Simulation summary

Calculations on the band of the O-H stretch of OH bonded to Si (one mode per cell) at the reacting site before the step O-SiMe3* + Sn(NMe2)4 → O-Sn(NMe2)3* + SiMe3(NMe2) (earlier: SiMe3(NMe2) binds at O-H and loses NMe2 as HNMe2) on hydroxylated α-cristobalite SiO2(101) (single silanols, 4.9 OH/nm²) (1.6 nm² surface cell) with rev-vdW-DF2 (remark: not checked against measurements) yield an IR intensity per cell from the dynamic dipole normal to the surface of 27 km/mol.